Computed values

Within r²SCAN, strontium azide (I4/mcm) is found to have a total (electronic + ionic) dielectric constant of 6.8. Experimentally, Sr(N3)2 (Fddd) has a static permittivity of 8.3.
potassium tribromide (Pbcn) was studied in r²SCAN, where its ε∞ (r2SCAN) equals 3.58.
zinc phosphorus trisulfide (C2/m) was studied in r2SCAN+rVV10, where its electron density-of-states effective mass equals 0.375 m_e, its electron effective mass in the lightest direction equals 0.259 m_e, its electron effective mass in the heaviest direction equals 0.855 m_e, its minimum vertical separation between the two lowest conduction bands near the CBM equals 1.26 eV, its hole DOS mass equals 1.679 m_e and its minimum eigenvalue of the hole effective-mass tensor equals 0.52 m_e.
Within G₀W₀@r2SCAN (with r2SCAN's spin-orbit coupling added), HgBaSe2 (Cmc21) is found to have a calculated lowest direct G₀W₀ quasiparticle gap including SOC of 1.78 eV and a calculated Eg,dir − Eg (G0W0+SOC) of 0.00 eV.
Within r2SCAN+rVV10, CaPd5 (P6/mmm) is found to have a calculated density of 8.97 g cm⁻³, an energy relative to competing phases of 21 meV per atom, a cohesion energy of 4.42 eV/atom and a DOS at the Fermi level of 0.87 per eV per atom.
Within PBE, TlAu2La (Fm-3m) is found to have a net magnetic moment μ of 0.00 Bohr magnetons per atom.
Within HSE06, potassium aurate (Pmmm) is found to have a calculated minimum direct energy gap of 3.41 eV and a calculated band-gap energy (incl. SOC) of 2.94 eV.
Sc2Ba3O5S (P4/mmm) was studied in r²SCAN, where its net magnetic moment μ equals 0.00 Bohr magnetons per atom.
Within r²SCAN, WRu2B5 (P-6m2) is found to have a ΔEf of -0.32 eV/atom.
LiSb5S8 (P-1) was studied in r2SCAN+rVV10 (remark: without LO-TO splitting), where its maximum zone-center phonon frequency (no LO-TO splitting) equals 391 cm-1.
AuNdSb (P63/mmc) was studied in r2SCAN, harmonic, where its antimony mean force constant ⟨F⟩ calculated with r2SCAN equals 110 N/m.
PdCs3F5 (Pnma) was studied in the Bethe-Salpeter equation (on r2SCAN's bands), where its BSE-calculated electron–hole binding energy of the lowest-lying spin-singlet exciton equals 4.246 eV, its splitting between the lowest singlet and the first non-dark singlet equals 3055 meV and its E(S1) − E(T1) equals 566.5 meV.
Within r²SCAN, TaKO2Cl2 (P4/mmm) is found to have a net magnetic moment μ of 0.00 Bohr magnetons per atom.
Within r2SCANh, Li2SnCl6 (P-31m) is found to have a net magnetic moment μ of 0.00 Bohr magnetons per atom.
CsHICl (Pbcm) was studied in r2SCAN+rVV10, where its calculated density equals 3.51 g cm⁻³, its energy relative to competing phases equals 16 meV per atom and its cohesion energy equals 2.69 eV/atom.
Within r²SCAN, Cd3PtPd2Ra3 (P-62m) is found to have an atomic volume of 28.6 Å³/atom.